Simulation summary

Q: What does ωB97M-V//ωB97X-D3(BJ) give for the gas-phase dissociation TeMe(NEt2)⁻ (in loosely held pieces) → Te(NEt2) + CH3⁻ (remark: not checked against measurements)?
A: The dissociation energy at 0 K is 2.40 eV.

Task: estimate the ωB97M-V//ωB97X-D3(BJ) result for the gas-phase dissociation BMe2(acac)⁻ → BMe2 + acac⁻ (acac: acetylacetonato) (remark: not checked against measurements).
Answer: dissociation energy at 0 K 3.50 eV

Task: estimate the ωB97M-V//ωB97X-D3(BJ) result for the gas-phase dissociation TiH(iPr)3⁻ → Ti(iPr)3⁻ (rearranged) + H (remark: not checked against measurements).
Answer: dissociation energy at 0 K 3.31 eV

Task: estimate the ωB97M-V//ωB97X-D3(BJ) result for the dissociation of Cr(CO)4(PF3)⁺ into Cr(CO)4 and PF3⁺ in the gas phase (remark: not checked against measurements; far from the other functionals; a ground state's spin is unsure).
Answer: dissociation energy at 0 K 5.34 eV

Task: estimate the ωB97M-V//ωB97X-D3(BJ) result for the gas-phase dissociation Pt(CO)2(py)⁺ → Pt(CO)(py)⁺ + CO (py: pyridine) (remark: not checked against measurements; far from the other functionals).
Answer: dissociation energy at 0 K 0.91 eV

Q: What does ωB97M-V//ωB97X-D3(BJ) give for the gas-phase dissociation Zr(GeH3)(NMe2)3⁻ → Zr(GeH3)(NMe2)2 + NMe2⁻ (remark: not checked against measurements)?
A: The dissociation energy at 0 K is 3.78 eV.

Q: What does ωB97M-V//ωB97X-D3(BJ) give for the gas-phase dissociation Nb(O)HEt2⁻ (rearranged) → Nb(O)HEt + C2H5⁻ (remark: not checked against measurements)?
A: The dissociation energy at 0 K is 3.88 eV.

Task: estimate the ωB97M-V//ωB97X-D3(BJ) result for the gas-phase dissociation TePhCl⁻ → TePh + Cl⁻ (remark: not checked against measurements).
Answer: dissociation energy at 0 K 0.64 eV